First-principles data

r2SCAN gives the manganese beryllium selenide MnBeSe$_2$ in P-4m2, No. 115 (spins parallel) a mean atomic volume of 21.1 Å³ per atom.